Q: What does r2SCAN+U give for GeW19O60 (P1, #1)?
A: The mean atomic volume is 13.3 Å^3/atom.

Q: What does DFT (r2SCAN) give for Y5Pd14 (P4/m)?
A: The density is 9.46 g/cc, the energy above the convex hull of competing phases is 46 meV atom⁻¹, the cohesive energy is 4.94 eV atom⁻¹ and the N(E_F) is 0.28 per eV per atom.

Q: What does DFT (r2SCAN) give for a (100)-oriented Mg11BeSnSi11As24 surface (P1, #1)?
A: The surface energy is 0.82 J m-2.

Q: What does hybrid DFT (HSE06) give for InAl4Sb4As (R3m)?
A: The calculated bandgap energy is 1.14 eV.

Task: estimate the DFT (r2SCAN) result for a (010)-oriented Sc2WB3 surface (Cmcm, #63).
Answer: surface energy 1.73 J m-2

In the lab, P4O6 (P21/m) shows a density of 2130 kg/m³, or 2.13 g/cm³ (298 K) and a cohesive energy of 4393.7 kJ/mol (enthalpy of atomisation at 298.15 K).
Task: estimate the r2SCAN+rVV10 result for P4O6 (P21/m).
Answer: density 2.46 g/cc, energy above the convex hull of competing phases 191 meV atom⁻¹ and cohesive energy 4.75 eV atom⁻¹

Q: What does the study of a defect (r2SCAN, against HSE06's band edges) give for a nitrogen dopant on an oxygen site (NO) in ordered Ge0.25Si0.75O2 (P3_221, #154)?
A: The defect formation energy E_f (E_F at midgap, most favorable chemical potentials) is 3.13 eV.

Q: What does DFT-PBEsol give for Li6Sr2PbO6 (R-3, #148)?
A: The mean atomic volume is 11.9 Å^3/atom.

Task: estimate the DFT (r2SCAN) result for Bi(IO3)3 (P2_1/c, #14).
Answer: magnetic moment 0.00 μB/atom

Task: estimate the r2SCAN+rVV10 result for Cs5Y6CuSe6S6 (P321).
Answer: density 4.43 g/cc, energy above the convex hull of competing phases 35 meV atom⁻¹ and cohesive energy 4.86 eV atom⁻¹

Q: What does DFT (r2SCAN) give for Hf8Cd2Al2N5 (P3m1, #156)?
A: The mean atomic volume is 15.2 Å^3/atom.

Q: What does DFT (r2SCAN) give for Cs2KYH4F2 (I4/mmm)?
A: The ΔE_f is -1.47 eV atom⁻¹.

Task: estimate the DFT (r2SCAN) result for Ni5Ir2Al5GeSi2 (R3m).
Answer: B_0 190 GPa

Task: estimate the DFT (r2SCAN) result for Nb3V7O20 (P1, #1).
Answer: G 101 GPa and Young modulus 261 GPa

Q: What does DFT (r2SCAN) give for Ac2CuO4 (P4/nmm, #129)?
A: The density is 9.08 g/cc, the energy above the convex hull of competing phases is 22 meV atom⁻¹ and the cohesive energy is 5.99 eV atom⁻¹.

Q: What does DFT (r2SCAN) give for NbO (Pm-3m, #221)?
A: The B_0 is 260 GPa.